r2SCAN meta-GGA gives a Si dangling bond (backed by three Si, a model of the Pb1 centre) with added Br near the interface of Si4O5N2 on Si(001) (1.1 Å into the Si from interface 2) (remark: one site in one model; the site was built around H, so may be tight; a lower structure may be missing; not checked against measurements) a binding energy E_b referenced to an isolated Br atom, positive for a bound state, with the defect charge unchanged at 0 of 1.60 eV, a Br binding energy with respect to the isolated atom, Fermi energy at the valence-band edge of Si (positive if binding is favourable) of 1.60 eV, a Br binding energy with respect to the isolated atom, Fermi energy at the centre of the Si band gap (positive if binding is favourable) of 1.60 eV and a binding energy E_b with respect to a free Br atom (E_F at the Si CBM, E_b > 0 if bound) of 1.60 eV.